At the PBEsol level, CsKNa2Te2(10-10) surface (space group P-3m1) (4.6 Å slab) shows a surface energy σ of 0.45 J m-2.
According to MS0, KTlAu2Te2(11-20) surface (space group P-3m1) (7.0 Å slab) has a VBM depth below vacuum of 4.57 eV.
According to r2SCAN+D3(BJ), Si substituting for In (site 3 of 3) in In3GaSe4 (space group P-1) (1 in 12) (remark: doubtful: it includes the strain energy of another functional's geometry) has a substitution energy E_sub of 1.87 eV.
In the lab, CdTe (P63mc) shows a = 4.58, c = 7.5 Å (wurtzite). At the HSE06 level, wurtzite CdTe (space group P63mc) shows a lattice parameter a of 4.637 angstrom and a length of lattice vector c of 7.597 angstrom.
According to PBEsol, the V_{Ba}⁰ defect (next to 3 Pd) in Ba8Pd3Cu (space group R-3m) (24-atom supercell, elemental reference states) has a defect formation enthalpy ΔH_f of 2.07 eV.
According to PET-OMat-S (machine-learned potential), Sr3Au2Sn2 (space group C2/m) has a B_0 of 38 GPa.
According to PET-OMAD-S (machine-learned potential), the Sn_{Ge} defect in BaNi2Ge (space group P63/mmc) (1/8 substitution) has a substitution energy E_sub of 0.42 eV.
According to MS-PBEl, NbW2 (space group Cmmm) has a mean density of states in a window of roughly ±0.2 eV centred on E_F of 0.430 states/eV per atom.
At the HSE06 level, the V_{Nb}⁰ defect (4-fold site) in Nb3Ge2 (space group P4/mbm) (cell size N_atoms = 30) shows a mean density of states in a window of roughly ±0.4 eV centred on E_F of 0.371 states/eV per atom.
At the PBEsol level, the V_{S}⁰ defect (site 1 of 2) in magnesium sulfide (MgS) (space group Pmmn) (supercell of 72 atoms, under sulfur-rich conditions) shows a defect formation enthalpy ΔH_f of 4.16 eV.
According to HSE06, Cu7GaAl4(001) surface (space group P-1) (19.0 Å slab) has a mean density of states in a window of roughly ±0.2 eV centred on E_F of 0.244 states/eV per atom.
According to BLYP, the V_{I}⁰ defect in copper mercury iodide (Cu2HgI4) (space group P-42m) (28-atom supercell, elemental reference states) (remark: doubtful: it includes the strain energy of another functional's geometry) has a defect formation enthalpy ΔH_f of 1.57 eV.
According to PBEsol, the Cu_{Pb} defect (site 2 of 2) in lead(II,IV) oxide (Pb3O4) (space group Pbam) (1/12 substitution) has a substitution energy E_sub of 1.81 eV.
At the r2SCAN+rVV10+SOC level, Ca2MgPt2(100) surface (space group Immm) (6.4 Å slab) shows a mean density of states in a window of roughly ±0.2 eV centred on E_F of 0.412 states/eV per atom.
According to LDA, Ru substituting for Zr in orthorhombic CaZrO3 (space group Pnma) (1 in 8) has a calculated ε(lowest unoccupied) − ε(highest occupied) of 0.000 eV.
At the HSE06 level, the (010) surface of LaNi2Al5 (space group Immm) (7.0 Å film) shows a work function φ of 3.89 eV.